Q: What does r²SCAN give for Hf7NbN8 (space group Fm-3m)?
A: The E_form is -1.80 eV/atom.

Q: What does r²SCAN+rVV10 give for MgB2C2 (space group Pnnm)?
A: The E_form is -0.23 eV/atom.

Task: estimate the r²SCAN result for NiV9O15 (space group P-1).
Answer: E_form -2.54 eV/atom

Q: What does r²SCAN give for Ti8ON3 (space group C2/m)?
A: The E_form is -1.57 eV/atom.

Q: What does r²SCAN give for Th2Cu (space group I4/mcm)?
A: The E_form is -0.08 eV/atom.

Task: estimate the r²SCAN result for corundum-type Ga2O3.
Answer: E_form -2.05 eV/atom
As measured, Ga2O3 (C2/m) has a formation enthalpy of -1089 kJ/mol (298.15 K).

Task: estimate the r²SCAN result for Mn4Al3 (space group C2/m).
Answer: E_form -0.17 eV/atom

Q: What does r²SCAN+rVV10 give for Y3InO6 (space group R-3)?
A: The E_form is -3.41 eV/atom.

Task: estimate the r²SCAN+U+rVV10 result for NaSmCoWO6 (space group P2_1).
Answer: E_form -2.53 eV/atom

Q: What does r²SCAN+rVV10 give for LaY3Sb4 (space group Cmmm)?
A: The E_form is -1.42 eV/atom.

Task: estimate the r²SCAN result for Ag16Cd7TiSi8O32 (space group P1).
Answer: E_form -1.55 eV/atom

Q: What does r²SCAN give for Cd2P2O7 (space group C2/m)?
A: The E_form is -2.12 eV/atom.